First-principles data

## tetragonal Zn3Sr2As2O2 in I4/mmm, (100) facet, 6.1 Å slab
DFT (PBEsol) results
surface energy: 0.97 J/m²

## rhombohedral ordered Mg0.4Zn0.6S0.2Te0.8 in R3m, (11-20) facet, 4.3 Å slab
MS0 results
remark: doubtful: it includes the strain energy of another functional's geometry
surface energy: 0.28 J/m²